PBE gives ZrSi₄C₅ (R3m) a density of 3.775 g/cm³, a mean distance to the nearest neighbour of 1.928 Å, a lattice constant a of 3.172 Å, a lattice constant c of 39.93 Å and a mean distance from the Zr site to its 4 nearest neighbours of 2.136 Å.
r2SCAN gives a sheet of ScGeBiSe4 (remark: doubtful) an electron affinity of 5.28 eV.